At the r2SCAN+rVV10 level, MgRuO₄ (P2/c) shows a formation energy of -1.61 eV per atom.
According to PBEsol, Mg₂Hf₅Zr₃Zn₂ (Imm2) has a formation energy of -0.07 eV per atom.
According to PBEsol, CsZnSbBr₄Cl₂ (C2) has a formation energy of -1.15 eV per atom.
At the AM05 level, Cu₃AuSn₂ (P3̄m1) shows a formation energy of 0.06 eV per atom.
According to BEEF-vdW, BaPdNiGa (R3m) has a formation energy of -0.50 eV per atom.
According to optB88-vdW, BaMgPH (P3m1) has a formation energy of -1.00 eV per atom.
According to LDA, BaSrAuGa (R3m) has a formation energy of -0.55 eV per atom.
According to PET-MAD-S 1.6 (machine-learned potential), Pb₃SiGe₄ (Amm2) has a formation energy of 0.25 eV per atom.
According to r2SCAN, PbSnO3 (C2/m) (remark: doubtful: it includes the strain energy of another functional's geometry) has a formation energy of -1.56 eV per atom.
According to r2SCAN, CaZn₅As₄ (P3̄m1) has a formation energy of -0.45 eV per atom.
According to MACE-MPA-0 (machine-learned potential), AlYO₃ (P2₁/m) has a formation energy of -2.97 eV per atom. Experimentally, AlYO3 (perovskite, Pnma) has a formation enthalpy of -1813.4 kJ/mol, or -3.7589 eV/atom (298 K).
According to PET-MAD-S 1.6+D3(BJ) (machine-learned potential), NaAlP2SeS5 (P1) has a formation energy of -0.80 eV per atom.
At the BLYP level, Ca2Ga3Ge (Cm) (remark: doubtful: it includes the strain energy of another functional's geometry) shows a formation energy of -0.44 eV per atom.
According to PBEsol, CsSiH2 (C2) has a formation energy of -0.16 eV per atom.
According to PBEsol, PbTi₂SnO₆ (R3m) has a formation energy of -2.36 eV per atom.
At the r2SCAN+rVV10 level, YSeO₃F (P2₁/m) shows a formation energy of -2.61 eV per atom.
According to r2SCAN, BaCa3Zn4Ge4 (C2/m) has a formation energy of -0.60 eV per atom.
At the rVV10 level, Bi3SbSe3Te3 (R3m) shows a formation energy of -0.28 eV per atom.
According to BEEF-vdW, Sc₂GeS₄ (R3̄m) has a formation energy of -0.82 eV per atom.
According to r2SCAN, A15 Nb₃Si (Pm3̄n) has a formation energy of -0.41 eV per atom.
At the MACE-MPA-0 (machine-learned potential) level, Na2InSbI3Br3 (P1) shows a formation energy of -1.02 eV per atom.
According to PBEsol, Y₂Ni₂Te (P6̄m2) has a formation energy of -0.80 eV per atom.
At the optB86b-vdW level, IrNi₂MgB (P4/mmm) shows a formation energy of -0.32 eV per atom.
At the LDA level, CdZn4O5 (R3m) (remark: doubtful: it includes the strain energy of another functional's geometry) shows a formation energy of -1.58 eV per atom.